Simulation summary

Compound & Symmetry & System & Functional & Remark & Result \\
\hline
Au4Cu & I4/m & - & PET-OMat-S (machine-learned potential) & - & Voigt–Reuss–Hill shear modulus 11.89 GPa; polycrystalline Young's modulus (Hill) 34.64 GPa; polycrystalline Poisson's ratio ν (Hill average) 0.457; polycrystalline longitudinal sound velocity 2.989 km/s; transverse sound velocity v_t of the polycrystalline aggregate 0.842 km/s; elastic-constant Debye temperature T_D 111.5 K \\
Br4Cl2IrK2 & C2/m, No. 12 & (001) facet, 11.7 Å film & r²SCAN & - & magnetization M 0.11 Bohr magnetons per atom \\
ordered Hf0.2Ti0.8S2 & P-3m1, No. 164 & Vac_Ti× (site 1 of 2), 45-atom cell & rVV10 & doubtful: the average over energy may be far from the value at the Fermi level itself, and can even change the other way & electronic density of states near the Fermi level (within about 0.4 eV) 0.190 states/eV per atom \\
HfMoN2 & Pnma, No. 62 & (100) facet, 5.4 Å film & BLYP & - & theoretical bandgap 0.00 eV \\
Sr3V2O8 & R-3m & Sn substituting for V, 12.5% Sn & PBEsol & - & net spin magnetisation per cell 0.998 μB \\
CaIrLa2 & R3m, No. 160 & Y_La (site 1 of 2), 1 in 14 & PBEsol & - & electronic density of states near the Fermi level (within about 0.4 eV) 1.019 states/eV per atom \\
Co2InMn & Fm-3m, No. 225 & - & LDA & - & electronic density of states near the Fermi level (within about 0.4 eV) 0.886 states/eV per atom; spin polarisation in the vicinity of the Fermi level 37.44 %; maximum spin magnetic moment on a single atom 2.757 μB; magnetocrystalline anisotropy energy (MAE, easy axis positive) 0.000 meV per atom; MAE per unit volume (positive for easy-axis anisotropy) 0.000 MJ/m³; atomic orbital magnetic moment (most magnetic element) 0.024 μB \\
Mg3Cd2Zn2O7 & Cm & Ni substituting for Zn (site 1 of 2), 1 in 6 & DD-RSH-CAM & doubtful & theoretical largest energy gap near the Fermi level 3.739 eV \\
AlMg2NaS4 & I-42m, No. 121 & Mg_Na×, 64-atom cell & r²SCAN & - & avg. 1NN radial relaxation around the defect (+ outward, − inward) -0.191 Å; greatest distance moved by any host atom 0.191 Å \\
monoclinic gadolinium oxyorthosilicate & - & Al_Si, 1 in 4 & PBEsol & - & lattice parameter a 9.167 Å; unit cell dimension b 6.964 Å; c-axis length 6.736 Å; doped-site bond distance d_avg, averaged over the 4 nearest neighbours 1.756 Å; change in average atomic volume 0.943 % \\
ordered NbNiGe0.5Si0.5 & Pmc21, No. 26 & (110) facet, 9.8 Å film & OFR2 & - & electron work function 3.61 eV \\
Cu2InLaO4 & P-3m1, No. 164 & (11-20) facet, 9.0 Å film & BLYP+D3 & - & VBM depth below vacuum 3.77 eV \\
NaO4S & P-1, No. 2 & (001) facet, 5.8 Å film & r²SCAN & - & electron affinity (EA) 2.98 eV \\
rhombohedral BFO & - & Hf_Bi, 1 in 6 & HSE12 & - & net spin magnetisation per cell 1 μB \\
AlNiRu2Ti2 & P3m1, No. 156 & Vac_Al×, 36-atom cell, from the pure elements & r²SCAN & - & energy of formation 3.24 eV \\
Ti3Ru & P4/mmm & Ta substituting for Ti (14-fold site), 1 in 24 & LDA & doubtful: it includes the strain energy of another functional's geometry & energy of substitution 0.00 eV \\
MoN3Zr2 & C2/m, No. 12 & (100) facet, 5.7 Å film & PBEsol & - & theoretical bandgap 0.00 eV \\
Sc5Ru4Au & P4/mmm & (101) surface, 9.4 Å film & r²SCAN+SOC & - & electron work function 3.39 eV \\
Al5CoSc3 & Amm2, No. 38 & Ni_Co, 1 in 4 & optPBE-vdW & - & electronic density of states near the Fermi level (within about 0.4 eV) 0.515 states/eV per atom \\
Co6NiTi & Fm-3m, No. 225 & - & SCAN & doubtful: it includes the strain energy of another functional's geometry & heat of formation -0.10 eV/atom \\
Na2CaGeCl6 & R3 & Se substituting for Cl (site 1 of 2), 1 in 24 & r²SCAN & - & net spin magnetisation per cell 1 μB; maximum spin magnetic moment on a single atom 0.260 μB \\
Fe8Pt6CoPd & P-1 & - & r²SCAN & - & V/N 13.6 Å3/atom \\
Ag3Al3Cu & I4mm, No. 107 & Pb_Ag (next to 4 Ag, 5 Al and 4 Cu), 1 in 15 & r²SCAN & - & lattice parameter a 2.880 Å; c-axis length 27.03 Å; doped-site bond distance d_avg, averaged over the 13 nearest neighbours 2.982 Å; change in average atomic volume 3.474 % \\
η-CCr3Nb3 & - & Ti_Nb, 1 in 12 & r²SCAN & - & energy of substitution -0.21 eV \\
FeGaIr & P-62m, No. 189 & (10-10) facet, 16.4 Å film & HSE06 & - & theoretical bandgap 0.00 eV \\
CaCu11Si & P-1, No. 2 & Si_Cu× (next to 8 Cu and 2 Si), 26-atom cell & PBEsol & - & electronic density of states near the Fermi level (within about 0.4 eV) 0.331 states/eV per atom \\
LaTa3O9 & Pnma & neutral Ta-on-La antisite, 52-atom cell & r²SCAN & doubtful: the moment doesn't fit the electron count, so bands are partly filled on this k-mesh & net spin magnetisation per cell 1.113 μB; maximum spin magnetic moment on a single atom 0.482 μB \\
cobalt monoxide (CoO) & P63mc, No. 186 & (10-10) facet, 4.7 Å film & PBEsol & not the ground state & surface energy γ 0.37 J m-2 \\
KAgCl3 & C2/c & - & PBEsol & - & bulk modulus 14 GPa \\
ordered ScSe0.5S0.5 & R3m, No. 160 & - & PET-OMat-S (machine-learned potential) & - & bulk modulus 88 GPa \\
Ag5Al & P-3m1, No. 164 & - & PBEsol & - & electronic density of states near the Fermi level (within about 0.2 eV) 0.268 states/eV per atom \\
Ge2MoSi2Ti & F222, No. 22 & - & r²SCAN & - & theoretical bandgap 0.00 eV \\